First-principles data

When TiMoS2Se2 in P3m1 is calculated with DFT-PBE (remark: doubtful), the density of states within about 0.2 eV of the Fermi energy is 0.214 states/eV per atom.

When HgGeNP in P-6m2 (on the lattice of HgSiNP) is calculated with r2SCAN+rVV10 (remark: doubtful), the mean carrier speed at the Fermi energy is 3.046 10⁵ m/s.

We ran DFT-PBE on Lu5Cr2In4 in Pbam, No. 55 and found that its V/N is 23.6 Å3/atom.

We ran DFT-r2SCAN on Sc2Ga in P63/mmc, No. 194 and found that its V/N is 20.4 Å3/atom.

When B20 nickel monosilicide is calculated with DFT-r2SCAN, the density of states within about 0.2 eV of the Fermi energy is 0.308 states/eV per atom, the isotropic shear modulus μ (Hill approximation) is 45.75 GPa, the isotropic Young's modulus in the Voigt–Reuss–Hill (VRH) scheme is 127.6 GPa, the elastic stiffness c11 is 233.3 GPa, the elastic stiffness c12 is 186.9 GPa and the elastic stiffness c44 is 71.86 GPa. When NiSi (Pnma) is measured, the Young's modulus is 132 GPa (average for polycrystalline thin film).

We ran DFT-PBEsol on AuInTe2 in I4/mcm, No. 140 and found that its density of states within about 0.4 eV of the Fermi energy is 0.578 states/eV per atom.

We ran DFT (LDA) on Cd2ZnSeTe2 in Imm2, No. 44 (applied [010]–[001] shear of +2.25%) and found that its calculated band gap is 0.51 eV.

We ran rev-vdW-DF2 on Pt2ZnCoO4 in P2/m, No. 10 and found that its density of states within about 0.2 eV of the Fermi energy is 0.583 states/eV per atom.

We ran DFT-PBEsol on ordered CdSe0.75Te0.25 in Pmm2, No. 25 and found that its mass per unit volume is 5.701 g/cm3, its mean nearest-neighbour distance is 2.659 Å, its unit cell dimension a is 4.383 Å, its b lattice parameter is 8.766 Å, its c lattice constant is 6.172 Å and its avg. NN distance at the Cd site (4 neighbors) is 2.682 Å.

When TiNbAl2 in P4/mmm, No. 123 is calculated with DFT-PBE, the V/N is 16.5 Å3/atom.

When In2NP in P3m1, No. 156 ((10-10) biaxial strain, ε∥ = +1.6%, ε⊥ = 0) is calculated with PET-OMat-S (machine-learned potential), the strain energy per atom is 5.872 meV per atom and the mean in-plane stress (negative in compression) is 2.740 GPa.

When rock salt tin monosulfide is calculated with DFT (LDA) (remark: without LO-TO splitting), the maximum zone-center phonon frequency (no LO-TO splitting) is 55 1/cm.

When GeSb2SeTe3 in R3m, No. 160 (under uniaxial strain of +2.4% in the [0001] direction) is calculated with DFT-PBEsol (remark: doubtful), the density of states within about 0.2 eV of the Fermi energy is 0.222 states/eV per atom.

We ran DFT-r2SCAN on Zr2N in P42/mnm, No. 136 (in the unit cell of Ti2N) and found that its calculated band gap is 0.00 eV.

When MnFeCo6 in P4/mmm, No. 123 is calculated with MEAM (force field), the isotropic shear modulus μ (Hill approximation) is 77.50 GPa and the isotropic Young's modulus in the Voigt–Reuss–Hill (VRH) scheme is 205.9 GPa.

When calcite-type magnesium carbonate is calculated with DFT-PBEsol, the calculated band gap is 5.02 eV.

We ran DFT-PBE on titanium oxyfluoride in P4/mmm, No. 123 (under 3 GPa) and found that its V/N is 14.1 Å3/atom.

We ran rev-vdW-DF2 on PbRuN2 in R3m, No. 160 and found that its V/N is 15.8 Å3/atom.

When CdMnTe2 in Cm (+1.5% biaxial strain in the (001) plane) is calculated with CHGNet 0.3.0 (machine-learned potential), the strain energy per atom is 1.764 meV per atom and the mean in-plane stress (negative in compression) is 0.539 GPa.

When ordered RuGe0.5Si0.5 in P4/mmm, No. 123 ((110) biaxial strain, ε = +2%) is calculated with DFT-r2SCAN, the density of states within about 0.2 eV of the Fermi energy is 0.159 states/eV per atom, the mean carrier speed at the Fermi energy is 7.803 10⁵ m/s, the strain energy per atom is 10.79 meV per atom and the mean in-plane stress (negative in compression) is 6.358 GPa.

When W2MoSi6 in C222, No. 21 ((001) biaxial strain, ε = +0.5%) is calculated with DFT-PBE, the V/N is 13.7 Å3/atom.

We ran DFT-PBE on ordered Sn0.25Si0.75O2 in Cmmm, No. 65 (in the unit cell of GeSi3O8) and found that its me* is 0.40 m0.

We ran DFT (LDA) on a two-dimensional structure of FeZrPTe2 (remark: doubtful) and found that its density of states within about 0.2 eV of the Fermi energy is 0.510 states/eV per atom.

When CuGeO2 in P4/nmm is calculated with DFT-r2SCAN, the calculated band gap is 0.00 eV.